formula & case & method & TS bond length of the new Ga-Si bond [Å] & TS bond length of the new C-Si bond [Å] & saddle-point distance R(Ga···C) of the bond broken in the reaction [Å] & lower limit for the imaginary reaction-coordinate frequency of the activated complex [cm^-1] \\
\hline
clean Si(111)-2×2 with adatoms & reaction Ga(CH3)3(g) → Ga(CH3)2* + CH3* (dissociative adsorption; Ga(CH3)2 goes to the Si rest atom and CH3 to the Si adatom) at an adatom and the nearest rest atom (bare Si and bare Si), A$_{cell}$ = 1.54 nm² & r2SCAN+rVV10 & 2.53 & 2.53 & 2.17 & 306 \\